DFT results

We ran r2SCAN on Co_i at the 90° Shockley partial in silicon (space group Fd-3m, cubic) (Burgers vector 1/6⟨112⟩, line along ⟨110⟩, glide plane (111), core structure: glide set, with the single-period reconstruction, one defect per 15.4 Å of line) (remark: not checked against measurements) and found that its charge transition level ε(+1/0) in the bulk, relative to the VBM is 0.55 eV.